Q: What does r2SCAN give for tetragonal BaEu4Y in P4/mmm (remark: doubtful: it relaxed to a cell whose proportions differ from the given one's by over 8%)?
A: The mean atomic volume is 44.8 Å^3/atom.

Q: What does PET-OMat-S (machine-learned potential) give for tetragonal Ta2Ru in I4/mcm?
A: The mean atomic volume is 17.4 Å^3/atom.

Task: estimate the HSE06+D3(BJ) result for YAt3 in Cmcm (remark: without LO-TO splitting).
Answer: highest Γ-point phonon frequency 174 cm^-1

Task: estimate the rVV10 result for orthorhombic CrIrTe in Cmcm (remark: without LO-TO splitting).
Answer: highest Γ-point phonon frequency 323 cm^-1